Calculated properties

Formula & System & Functional & Remark & Result \\
\hline
gaseous Cu(OH)(iPr-amd)⁺ & triplet, cation of: (N,N'-diisopropylacetamidinato)(hydroxo)copper & ωB97X-D3(BJ) & - & Cu Hirshfeld charge 0.61 e; hydroxo ligand Hirshfeld charge q(OH) -0.22 e; ligand Hirshfeld charge, N,N'-diisopropylacetamidinate 0.61 e; Hirshfeld spin density on Cu 0.60; Hirshfeld spin population on the hydroxo ligand 0.32; Hirshfeld spin population on the N,N'-diisopropylacetamidinato ligand 1.09 \\
gaseous Cu(nacnac)(OH2)⁻ & doublet, in loosely held pieces, anion of: aqua(N,N'-dimethyl-2,4-pentanediiminato)copper & ωB97X-D3(BJ) & the ion is at best metastable & Cu Hirshfeld charge -0.24 e; Hirshfeld spin density on Cu 0.77 \\